Calculated properties

Crystal  Case  Method  Remark  min. Ga-N bond distance [Å]  Longest Ga–N bond length [Å]  Length of the Ga-N bond to the adsorbed species [Å]
clean GaN(10-10)  surface Ga atom (bonded to 3 N, and to N of the adsorbate; level with the adsorbate-free surface's top heavy atom) beside reacted SiH3(NiPr2) (split into C6H16NSi (on Ga and N) and H (on Ga)), at a coverage of 1.01/nm²  r2SCAN+rVV10  other products may be lower  1.85  1.95  2.28